Simulation summary

Formula & System & Method & Remark & Result \\
\hline
aqueous-phase scission of the silicon–oxygen bond in Si(OH)$_{2}$F-OSi(OH)$_{3}$ (a molecular model for SiO$_{2}$) by the OH⁻ ion & associative pathway, 2 additional explicit waters, etchant concentration 1 mol/L & LC-ωPBE-D3(BJ)/SMD//B3LYP-D4 & this method missed its lab check & overall free-energy barrier ΔG‡ (25 °C, largest climb from the reactants or any earlier minimum) 44.1 kJ mol⁻¹; per-bond log10 TST rate (rate in s⁻¹) for 1 M etchant at T = 25 °C 5.1 \\
C diffusing outward at the Si-terminated (111) surface of TiSi$_{2}$ in the C54 structure & axes a < b < c, 1.5 C atoms/nm², from its most stable site up to 2.15 Å deep to that on the surface & BEEF-vdW on rescaled rev-vdW-DF2 geometries & not checked against measurements; the clean surface is partly reconstructed; a host atom moved far off its site & E$_{a}$ (overall, without ZPE) 0.61 eV \\
gas-phase oxidative addition of SiH$_{4}$ to [Ir(acac)(cod)] to give [IrH(SiH$_{3}$)(acac)(cod)] & acac: acetylacetonate, cod: 1,5-cyclooctadiene & r²SCAN-D4//ωB97X-D3(BJ) & the same calculation in ωB97M-V missed its lab check on transition metals' reaction enthalpies & heat of reaction ΔH at 298 K -42.5 kJ mol⁻¹ \\
atomic F adsorbed on α-quartz SiO2(0001) with 9.7 geminal silanols per nm² & adsorbate density 0.70 nm^-2 & r²SCAN+rVV10 & a bond of the surface opens & closest bonding distance of adsorbate F to surface Si 1.60 Å; min. d(H···F), H-bond with surface O-H as the donor 1.90 Å \\
gaseous SiCl3(NEtMe) & name: trichloro(ethylmethylamino)silane & ωB97M-V//ωB97X-D3(BJ) & - & contribution of nitrogen 2p atomic orbitals to the molecular orbital that loses an electron on vertical ionization 67 %; contribution of hydrogen 1s atomic orbitals to the molecular orbital that loses an electron on vertical ionization 11 %; contribution of carbon 2p atomic orbitals to the molecular orbital that loses an electron on vertical ionization 9 %; contribution of chlorine 3p atomic orbitals to the molecular orbital that loses an electron on vertical ionization 7 %; r$_{rms}$ (ionized orbital, vertical ionization) 1.7 Å \\
amorphous indium-gallium oxide (1:2 In:Ga) & O atom (neighbours Ga at 1.83 Å (which has 4 O), Ga at 1.89 Å (3 O), Ga at 1.92 Å (5 O); 3.07 Å from the defect) at an O vacancy (charge +1; the missing O was bonded to 1 In and 3 Ga; nearest metals Ga at 1.8 Å, Ga at 1.8 Å, Ga at 2.3 Å, In at 2.8 Å and Ga at 3.1 Å) & LAK on r²SCAN geometries & not checked against measurements; a learned potential made the glass; this form is never the stable one in HSE06 & ¹⁷O a$_{iso}$ -47.4 MHz; ¹⁷O hyperfine tensor eigenvalue closest to zero -38.5 MHz; principal value of A(¹⁷O) with the second-largest magnitude -38.7 MHz; ¹⁷O hyperfine tensor eigenvalue of greatest magnitude -65.0 MHz \\
gas-phase dissociative ionization e⁻ + RuCpMe(CO) → RuCpMe + CO⁺ + 2 e⁻ & - & PBE0-D3(BJ)//ωB97X-D3(BJ) & not checked against measurements & thermochemical threshold E$_{th}$(0 K) 16.05 eV \\
thermal ALD of Ni2Si on Ni-terminated δ-Ni2Si(100) (axes b < a < c) from Ni(iPr-dad)2, then SiH4, then H2 & doses: 10 Pa for 2 s then 100 Pa for 10 s then 100 Pa for 10 s, with 5 s purges, iPr-dad: 1,4-diisopropyl-1,4-diazabutadiene & a mean-field microkinetic model on rev-vdW-DF2 (worse than guessing on published processes) & this model missed its lab check; growth from the precursor alone may be false; the model has no sink for the precursor's carbon, so any that stays limits growth; saturation is unsure, as dense layers rebuild the surface; self-limited growth, off the film's composition, with solid Si3N4 favoured & net areal density of Ni atoms added per cycle at 200 °C 0.94 atoms/nm²; net areal density of Si atoms added per cycle at 200 °C 1.9 atoms/nm² \\
amorphous In-Ga-Zn oxide (In:Ga:Zn = 10:1:1) & In atom (bonded to 5 O at 2.06 to 2.13 Å), defect-free, quenched sample 1 & HSE06 on r²SCAN geometries & such values missed their lab check, which had only other elements; a learned potential made the glass & C_Q(¹¹⁵In) 266 MHz \\
reaction Mo(O)H(g) → MoH(g) + O(g) & - & r²SCAN-D4//ωB97X-D3(BJ) & not checked against measurements & ΔE$_{diss}$(0 K) 5.92 eV \\
gaseous RhH(PF3)⁺ & doublet, cation of: hydrido(trifluorophosphine)rhodium & ωB97X-D3(BJ) & - & r(Rh-H) 1.510 Å; r(Rh-P) 2.155 Å; H-Rh-P bond angle 78 deg \\
InGaZnO$_{4}$ in the amorphous state & O atom (bonded to 2 In and 1 Ga; 2.83 Å from the defect) at an O vacancy holding two H (charge 0; as two H on metals; the missing O was bonded to 1 In, 1 Ga and 1 Zn; nearest metals Ga at 1.8 Å, Zn at 2.2 Å, In at 2.3 Å, Zn at 2.8 Å and Ga at 3.6 Å) & HSE06 on r²SCAN geometries & such values missed their lab check; a learned potential made the glass; includes a lasting rearrangement of the glass & oxygen-17 quadrupolar coupling C_Q 4.98 MHz \\